Calculated properties

When hafnium-doped R3m InGaZnO4 with a dopant concentration of 1.4×10²¹ cm⁻³ (11.1% of the gallium sites) (crystal with Ga and Zn in separate layers, periodic array of neutral dopants, at the undoped r2SCAN lattice, site symmetry m) is calculated with r²SCAN (remark: not checked against measurements; the cell's shape limits the site symmetry), the ⟨dNN⟩ around Hf is 1.999 Å, the shortest distance from Hf to an atom in its first coordination shell is 1.966 Å, the maximum nearest-neighbour distance of Hf is 2.054 Å, the displacement of the Hf atom from its ideal lattice site is 0.02 Å and the average distance from the original host atom to its nearest neighbors before substitution is 1.932 Å.